## PbMnS2O8 (P43212)
r2SCAN+U results
√⟨u_c²⟩ of Pb at 298 K: 0.110 Å
rms thermal displacement of Pb atoms normal to the c axis at 298 K: 0.115 Å
√⟨u_c²⟩ of Mn at 298 K: 0.095 Å
rms thermal displacement of Mn atoms normal to the c axis at 298 K: 0.101 Å
√⟨u_c²⟩ of S at 298 K: 0.092 Å
rms thermal displacement of S atoms normal to the c axis at 298 K: 0.091 Å

## Ag5YBa2S6 (C2/m), hole transport
HSE06+SOC results
peak thermoelectric power factor per relaxation time at room temperature: 3.9 ×10¹⁰ W/(m K² s)
peak thermoelectric power factor per relaxation time at 600 K: 8.7 ×10¹⁰ W/(m K² s)
peak thermoelectric power factor per relaxation time at 900 K: 16 ×10¹⁰ W/(m K² s)